bilayer of ZrSSe (S-Zr-Se from the bottom) on SnS$_2$ in AbC CaB stacking, stacking order: bottom → top, anions: uppercase, in-plane lattices: strained to match
functional: rev-vdW-DF2
remark: not checked against measurements; sensitive to the choice of valence shells
relative energy with respect to AbC AbC stacking: 80.48 meV per unit cell
interlayer spacing d (between the facing atomic planes): 3.543 Å